Simulation summary

## VCs2F4 (I4/mmm, No. 139), (100) slab, thickness t = 10.6 Å
r2SCAN+D3(BJ)-ATM results
remark: not the ground state
maximum site-projected spin moment: 2.436 Bohr magnetons

## MnGe (P6/mmm, No. 191), (10-10) slab, thickness t = 15.9 Å
r2SCAN+rVV10 results
remark: doubtful: it includes the strain energy of another functional's geometry
specific surface energy: 1.6 J m-2

## W2N3 (P63/mmc), sheet, 1 layer
optB88-vdW results
theoretical band gap: 0.0 eV

## Ni4PdV (F-43m, No. 216), Au substitutional on Pd (Au_Pd), 1 in every 4 substituted
optB86b-vdW results
DOS within ~0.4 eV of E_F: 1.018 states/eV per atom

## Al2Ga3BAs6 (P3m1, No. 156), Ge substitutional on Al (GeAl) (site 1 of 2), 1 in every 6 substituted
mBEEF results
remark: doubtful: it includes the strain energy of another functional's geometry
substitutional energy: 2.1 eV

## CuPdLa2O6, slab model of the (11-20) surface, thickness ~8 Å, S replacing the outermost O atoms
DFT (PBEsol) results
workfunction: 6.5 eV

## Ni3PtCa2 (R-3m, No. 166), Sr substitutional on Ca (SrCa), 1 in every 8 substituted
r2SCAN meta-GGA results
lattice constant a: 5.100 Å
lattice parameter c: 12.87 Å
mean dopant-site bond length (CN = 16): 3.087 Å
relative change in volume per atom: 1.234 %

## ordered Mg0.5Cd0.25Hg0.25Te (P3m1, No. 156)
PET-OMAD-S (machine-learned potential) results
B_0: 38 GPa

## SnSrNa2Cl6 (R3, No. 146), Zn substitutional on Na (ZnNa) (site 1 of 2), 1 in every 8 substituted
B1WC results
theoretical max. energy gap near E_F: 2.311 eV
theoretical E_LUMO − E_HOMO: 1.807 eV
cell spin magnetic moment: 1 Bohr magnetons
maximum site-projected spin moment: 0.400 Bohr magnetons

## CsUAgSe3 (Cmcm), (110) surface, 4.0 Å film
DFT (PBEsol) results
ionization potential (IP): 3.6 eV

## In4Al2PAs5 (P1, No. 1)
DFT (PBEsol) results
orientationally averaged effective hole mass (harmonic average): 0.132 mₑ
energy relative to the composition-weighted average of In6PAs5 and Al6PAs5 in their R3 forms: 5.114 meV/atom

## MoNb2Se2Te4 (P3m1, No. 156), P substitutional on Se (PSe) (site 2 of 2), doped with 12.5% phosphorus
optB88-vdW results
remark: doubtful: the cells may differ in a second way, such as a distortion that only some of them made, so their differences needn't come from the stated change
DOS within ~0.4 eV of E_F: 0.648 states/eV per atom

## SbSeCl, N substitutional on Se (NSe) in a sheet, 1 in every 10 substituted
DFT (PBEsol) results
lattice constant a: 3.909 Å
b-axis length: 13.18 Å
vertical distance between the top and bottom atoms: 3.608 Å
mean dopant-site bond length (CN = 3): 2.085 Å
ΔA_atom/A_atom: -2.133 %

## Fe4ScP2 (P4_2/mnm, No. 136)
HSEsol results
DOS within ~0.4 eV of E_F: 0.284 states/eV per atom
spin polarization P close to the Fermi level: -41.69 %
maximum site-projected spin moment: 2.944 Bohr magnetons

## Rh4HfLa2Ge3 (P-4m2, No. 115), neutral Hf interstitial (Hf_i), supercell size: 30 atoms, reference: pure elements
r2SCAN+SOC results
remark: doubtful: it includes the strain energy of another functional's geometry
E_f: 3.3 eV

## AlGaSrSe4 (P4/nbm, No. 125), (101) slab, thickness t = 7.2 Å
DFT (PBEsol) results
ionization potential (IP): 5.7 eV